a-InGaZnO₄ at a low density of 4.75 g/cm³, Ga atom (neighbours O at 1.83, 1.85 and 1.85 Å; H at 1.71 Å; nearest metal In at 2.95 Å; 1.71 Å from the defect) at an O vacancy holding one H (charge +1; as H on metal; the missing O was bonded to 2 In, 1 Ga and 1 Zn; nearest metals Ga at 2.0 Å, In at 2.0 Å, In at 2.5 Å, Zn at 2.8 Å and Zn at 3.5 Å) / HSE06 on r2SCAN geometries (remark: such values missed their lab check; a learned potential made the glass) / ⁷¹Ga quadrupole coupling constant (C_Q): 17.9 MHz / electric field gradient asymmetry parameter: 0.31